formula & symmetry & system & functional & remark & result \\
\hline
anatase titania & - & N-for-O substitution, M$_{tot}$ = 2 μ_B at q = +3, M$_{tot}$ = 1 μ_B at q = +2, metastable state at q = +2 & HISS + one-dimensional multiphonon theory with HSE06 coupling & one charge is never the lowest (negative U); the host also self-traps holes; from an extrapolated curve; such values missed their lab check badly, and real capture can be far faster & direct multiphonon hole capture cross-section at 300 K, charge state +2 8.9e-19 cm² \\
zinc-blende GaP & F-43m & Ta on Ga's site, net spin 2 μB at charge 0 and 1 μB at charge -1 & HSE06 + one-dimensional multiphonon theory & the spin is unsure; such values missed their lab check badly, and real capture can be far faster & direct nonradiative multiphonon electron capture cross section at T = 300 K, initial charge state 0 3e-15 cm²; direct nonradiative multiphonon electron capture cross section at T = 150 K, initial charge state 0 5.3e-15 cm²; direct nonradiative multiphonon electron capture cross section at T = 450 K, initial charge state 0 2.1e-15 cm²; C$_{n}$ (300 K, direct multiphonon capture, defect charge q = 0 before capture) 5.7e-08 cm³/s; apparent activation energy for thermally activated electron capture, from σ$_{n}$(T) near 300 K, capture at charge 0 -0.02 eV \\
rutile stannic oxide & - & Zn-for-Sn substitution, total magnetization (μB): 2 for q = 0, 1 for q = -1 & HISS + one-dimensional multiphonon theory with HSE06 coupling & the same atoms are lower as another defect; other routes probably dominate; depends on where the coupling is taken; such values missed their lab check badly, and real capture can be far faster & direct nonradiative multiphonon electron capture cross section at T = 300 K, initial charge state 0 2e-18 cm² \\
beta-silicon nitride & - & B–Si defect pair ($\mathrm{B_{Si}}$–$\mathrm{Si_{N}}$), 3-fold Si-coordinated N site, mean distance 1.73 Å, total magnetic moment 0 μB for q = +2 and 1 μB for q = +1 & r2SCAN + one-dimensional multiphonon theory with HSE06 coupling & depends on where the coupling is taken; such values missed their lab check badly, and real capture can be far faster & direct multiphonon hole capture cross-section at 300 K, charge state +1 1e-19 cm² \\
wurtzite zinc(II) oxide & - & Ag–vacancy defect pair ($\mathrm{Ag_{Zn}}$–$\mathrm{v_{O}}$), total magnetization (μB): 0 for q = +1, 1 for q = 0 & DD-r2SCAN + one-dimensional multiphonon theory with HSE06 coupling & one charge is never the lowest (negative U); other routes probably dominate; such values missed their lab check badly, and real capture can be far faster & direct multiphonon hole capture cross-section at 300 K, charge state 0 2.3e-22 cm² \\
monoclinic hafnia & #14 & Sc–vacancy defect pair ($\mathrm{Sc_{Hf}}$–$\mathrm{v_{O}}$), 3-fold Hf-coordinated O site, mean distance 2.08 Å, total magnetic moment 1 μB for q = +2 and 0 μB for q = +1 & HSE06 + one-dimensional multiphonon theory & the host also self-traps holes; from an extrapolated curve; such values missed their lab check badly, and real capture can be far faster & direct multiphonon hole capture cross-section at 300 K, charge state +1 7.8e-20 cm²; direct multiphonon hole capture cross-section at 150 K, charge state +1 2.3e-22 cm²; direct multiphonon hole capture cross-section at 450 K, charge state +1 1.1e-18 cm²; direct multiphonon rate coefficient for hole capture at T = 300 K into the defect with initial charge q = +1 5.1e-13 cm³/s; E$_{a}$ of the hole-capture cross-section σ$_{p}$(T) around 300 K (initial charge state q = +1) 0.19 eV \\
C-type yttria & - & Sn-for-Y substitution, 6-fold O-coordinated Y site, mean distance 2.28 Å, total magnetic moment 1 μB for q = -2 and 0 μB for q = -3 & DD-r2SCAN + one-dimensional multiphonon theory with HSE06 coupling & one charge is never the lowest (negative U); depends on where the coupling is taken; such values missed their lab check badly, and real capture can be far faster & direct nonradiative multiphonon electron capture cross section at T = 300 K, initial charge state -2 3.2e-21 cm² \\
magnesia & #225 & Rh-for-Mg substitution, total magnetization (μB): 1 for q = +2, 0 for q = +1 & r2SCAN + one-dimensional multiphonon theory with HSE06 coupling & the carrier changes its orbital on the way; from an extrapolated curve; other routes probably dominate; such values missed their lab check badly, and real capture can be far faster & direct multiphonon hole capture cross-section at 300 K, charge state +1 2.4e-24 cm² \\